At the r²SCAN level, Ru substituting for W at the coincidence interface of tetragonal WSi2(110) with Si-terminated 3C-SiC(111) (substituting on the most compressed W site, one solute atom per 0.71 nm², matched at 4:9 surface cells, rotated by 0.2°, SiC strained by -1.7% and -2.5%) (remark: not checked against measurements; an idealized interface, with no sites tried inside the SiC) shows a solute binding energy relative to a substitutional site in bulk WSi₂, negative if bound of -2.21 eV.

At the RPBE//r2SCAN+rVV10 level, the reaction 1/2 F2(g) → F(surface) on initially bare GaAs(110), after adsorbing 5.9 F per nm² (1.35 nm² cell) (remark: r2SCAN+rVV10 missed its lab check on metals; a rebuilt layer, which a real surface needn't reach) shows a mean energy change of the reaction on going from zero to this coverage of -3.21 eV and a mean energy change of the reaction on going from 4.4 nm⁻² to this coverage of -3.58 eV.

According to GGA-PBEsol, the band of the symmetric C-H stretch of CH3 bonded to O (2 modes per cell) at the reacting site after the step O-Hf(OMe)3* + H2O → O-Hf(OH)(OMe)2* + MeOH (earlier: Hf(OMe)4 monomer binds at O-H and loses OMe as MeOH) on α-cristobalite SiO2(101) with 4.9 single silanols per nm² (1.6 nm² cell) (remark: not checked against measurements; the product may have lower forms; rough, from few k-points) has an absolute IR intensity A per cell (E ∥ surface, both directions summed) of 95 km/mol.

At the r2SCAN molecular dynamics level, the recoil ejection of AlO from the surface of (111) surface of aluminum, initially bare, with 1.2 oxygen atoms added per square nanometer (11.1 eV outward recoil normal to the surface applied to all of AlO including shared ligands, one trajectory, 9 Al-Al and 2 O-Al bonds to the surface, Al 0.76 Å below the highest atom, A = 0.83 nm², T = 0 K) shows a pull-back force on AlO at 65.92 fs of 1.82 eV/Å, a pull-back force on AlO at 79.43 fs of 1.38 eV/Å, a pull-back force on AlO at 97.04 fs of 0.63 eV/Å and a pull-back force on AlO at 114.08 fs of 0.17 eV/Å.

According to GGA-PBEsol, diffusion of the pair of substitutional Ta and a vacancy on Si sites along the (114)[1-10] symmetric tilt grain boundary in C11b MoSi2 (remark: not checked against measurements; may depend on the cell's width) has a migration barrier along [11̄0] of 2.89 eV and an excess migration barrier over bulk for the easiest direction of 1.65 eV.

According to r2SCAN on HSE06 geometries, Hf on La's site next to a vacancy of La in hexagonal La2O3 [P-3m1] (charge -1, spin 1/2, about C1 symmetry, nucleus: Hf with 6 O at 2.07 to 2.15 Å, part of the defect, 3.37 Å from the atom with the most spin) (remark: this charge is never the stable one; not fully relaxed) has an atomic spin population (Voronoi partitioning) of -0.006 electrons.

According to GGA-PBEsol, diffusion of the interstitial H along the coincidence interface of NiAl(110) with Ta-terminated WC-type TaN(0001) (commensurate 13:20 interface supercell, rotated 16.1°, TaN strained 1.5%/-0.6%) (remark: the same calculation in r2SCAN missed its lab check; an idealized interface) has a migration barrier along [001] of 0.61 eV, a migration barrier along [11̄0] of 0.61 eV, an excess migration barrier over bulk for the easiest direction of 0.05 eV and a migration barrier in the easiest direction minus the bulk's, plus the segregation energy of -0.77 eV.

At the r2SCAN+rVV10 level, initially bare rutile GeO2(110), after adsorbing 0.9 HF per nm² (1.07 nm² cell) (remark: sensitive to the slab's thickness) shows a vacuum level offset between the modified and unmodified surfaces (modified minus unmodified), referenced to the bulk-like region of the slab of -0.10 eV.

At the PBEsol on HSE06 geometries level, a substitutional Ga impurity at the P site (GaP) in ZB indium(III) phosphide (charge +3, spin 1/2, about Cs symmetry, nucleus: P with 4 In at 2.56 to 2.59 Å, 3.21 Å from the atom with the most spin, mean of 2 alike) (remark: this charge is never the stable one) shows an atomic spin population (Voronoi partitioning) of 0.078 electrons.

According to r2SCAN+rVV10, the removal of one surface atom as IrO3(g) on initially bare Ir(111), after adsorbing 5.2 O per nm² (0.76 nm² cell) (remark: not checked against measurements; an upper bound) has a lowest removal energy found among the sites, with any ligands supplied by the surface of 7.19 eV.

According to dielectric-dependent range-separated hybrid r2SCAN, an adatom of Ni on free-standing pentagonal monolayer PdS₂ has a preferred charge state when the Fermi level lies at the middle of the band gap of 0.00 e, a highest stable charge state of 0.00 e and a minimum stable charge state of -1 e.

At the r²SCAN level, a substitutional W impurity at the Ta site (WTa) in Ta₄N₅ [No. 87] (chemical-potential range limited by precipitation of the pure elements or by vacancies forming spontaneously, without other compounds as competing phases) (remark: not checked against measurements) shows a W impurity formation energy in the Ta-rich limit, referenced to bulk W of 2.21 eV and a W impurity formation energy in the N-rich limit, referenced to bulk W of 0.25 eV.

According to DD-PBE0 on HSE06 geometries, the Ti–Y complex (TiHf–YHf) in ferroelectric orthorhombic hafnia (charge 0, spin 1/2, about C1 symmetry, nucleus: Ti with 7 O at 1.88 to 2.29 Å, part of the defect, 2.15 Å from the atom with the most spin) (remark: a lower, rearranged state exists; the electron may be partly the host's own) has an atomic spin population (Voronoi partitioning) of -0.037 electrons.

According to r²SCAN, an O atom (bonded to 3 Ga; 2.42 Å from the defect) at an O vacancy holding one H (charge +1; as H on metal; the missing O was bonded to 4 Ga; nearest metals Ga at 1.9 Å, Ga at 2.1 Å, Ga at 2.5 Å, Ga at 2.7 Å and Ga at 3.0 Å) in amorphous In-Ga mixed oxide with a molar In-to-Ga ratio of 1:5 (remark: such values missed their lab check; a learned potential made the glass; the structure isn't a minimum in HSE06; includes a lasting rearrangement of the glass) has a NQCC C_Q for ¹⁷O of 5.15 MHz and an asymmetry parameter η of the electric field gradient tensor of 0.59.

According to GGA-PBEsol, a single Bi adatom on Au(111) (remark: the same calculation in r2SCAN+rVV10 missed its lab check on metal adatoms) has an energy change on adsorbing an isolated atom on the surface (negative if bound) of -3.346 eV.

According to harmonic transition-state theory on RPBE//rev-vdW-DF2, the surface reaction MoOCl₄(a) → MoCl₄(a) + O(a) on the Si termination of Mo₃Si(110) in the presence of 8.9 preadsorbed Si atoms per nm² (surface cell area 1.35 nm²) (remark: the surface itself rearranges; only an estimate, as no saddle converged; may be too fast, as any rise to the separated fragments isn't counted) has a reactive sticking coefficient at 300 °C (log10) of -5.5.